First-principles data

cubic CsGaCl<sub>3</sub> (Pm-3m)
functional: DFT (LDA)
Poisson's ratio (Hill average): 0.297
longitudinal speed of sound in a polycrystal: 4.080 km/s
transverse speed of sound in a polycrystal: 2.194 km/s
elastic Debye temperature: 248.2 K

cubic KTaO<sub>3</sub> (Pm-3m)
functional: B3LYP
Poisson's ratio (Hill average): 0.232
longitudinal speed of sound in a polycrystal: 7.392 km/s
transverse speed of sound in a polycrystal: 4.364 km/s
elastic Debye temperature: 613.0 K
experimental value: Poisson's ratio = 0.27, Debye temperature = 311 K (single crystal)

cubic RhCu<sub>7</sub> (Fm-3m)
functional: DFT (PBEsol)
Poisson's ratio (Hill average): 0.355
longitudinal speed of sound in a polycrystal: 5.135 km/s
transverse speed of sound in a polycrystal: 2.434 km/s
elastic Debye temperature: 359.0 K

cubic CTe<sub>2</sub> (Pa-3)
functional: rVV10
Poisson's ratio (Hill average): 0.357

cubic Cd<sub>3</sub>PbS<sub>4</sub> (Pm-3m)
functional: DFT (r2SCAN)
Poisson's ratio (Hill average): 0.297
longitudinal speed of sound in a polycrystal: 4.296 km/s
transverse speed of sound in a polycrystal: 2.310 km/s
elastic Debye temperature: 274.5 K

cubic TaIrCo<sub>4</sub> (F-43m)
functional: DFT (r2SCAN)
remark: doubtful
Poisson's ratio (Hill average): 0.335
longitudinal speed of sound in a polycrystal: 5.232 km/s
transverse speed of sound in a polycrystal: 2.610 km/s
elastic Debye temperature: 377.4 K

Be2Ge (Fm-3m)
functional: DFT (PBEsol)
Poisson's ratio (Hill average): 0.268
longitudinal speed of sound in a polycrystal: 6.523 km/s
transverse speed of sound in a polycrystal: 3.675 km/s
elastic Debye temperature: 522.6 K

cubic Hf<sub>3</sub>TaC<sub>4</sub> (Pm-3m)
functional: DFT (LDA)
Poisson's ratio (Hill average): 0.206
longitudinal speed of sound in a polycrystal: 6.506 km/s
transverse speed of sound in a polycrystal: 3.960 km/s
elastic Debye temperature: 574.5 K

A15 V3Au (Pm-3n)
functional: hybrid DFT (HSE06)
Poisson's ratio (Hill average): 0.283
longitudinal speed of sound in a polycrystal: 5.881 km/s
transverse speed of sound in a polycrystal: 3.236 km/s
elastic Debye temperature: 445.2 K

monoclinic Se<sub>2</sub>F (C2/m)
functional: vdW-DF3-opt1
Poisson's ratio (Hill average): 0.307

cubic Rb<sub>2</sub>PdH<sub>6</sub> (Fm-3m)
functional: DFT (PBEsol)
Poisson's ratio (Hill average): 0.290
longitudinal speed of sound in a polycrystal: 2.819 km/s
transverse speed of sound in a polycrystal: 1.532 km/s
elastic Debye temperature: 198.8 K

cubic Sn<sub>3</sub>CdS<sub>4</sub> (Pm-3m), on the lattice of Sn3ZnS4
functional: DFT (PBEsol)
Poisson's ratio (Hill average): 0.330
longitudinal speed of sound in a polycrystal: 4.474 km/s
transverse speed of sound in a polycrystal: 2.255 km/s
elastic Debye temperature: 269.3 K

cubic LiHfRhPb (F-43m)
functional: hybrid DFT (HSE06)
Poisson's ratio (Hill average): 0.295
longitudinal speed of sound in a polycrystal: 4.225 km/s
transverse speed of sound in a polycrystal: 2.276 km/s
elastic Debye temperature: 294.5 K

cubic Ta<sub>7</sub>Ni (Im-3m)
functional: BEEF-vdW
Poisson's ratio (Hill average): 0.371
longitudinal speed of sound in a polycrystal: 4.118 km/s
transverse speed of sound in a polycrystal: 1.866 km/s
elastic Debye temperature: 241.5 K

Mg4La4Zn3CdIn4 (P-43m)
functional: hybrid DFT (HSE06)
Poisson's ratio (Hill average): 0.340
longitudinal speed of sound in a polycrystal: 3.526 km/s
transverse speed of sound in a polycrystal: 1.735 km/s
elastic Debye temperature: 197.9 K

cubic TiFe<sub>2</sub>Si (Fm-3m)
functional: DFT (LDA)
Poisson's ratio (Hill average): 0.248
longitudinal speed of sound in a polycrystal: 8.208 km/s
transverse speed of sound in a polycrystal: 4.750 km/s
elastic Debye temperature: 708.1 K